Simulation summary

According to MACE-MPA-0 (machine-learned potential), sulfur incorporated on the nitrogen sublattice in calcium lanthanum tin nitride (CaLa2SnN) in P2/m (1 in 6) has a substitution energy of -0.46 eV.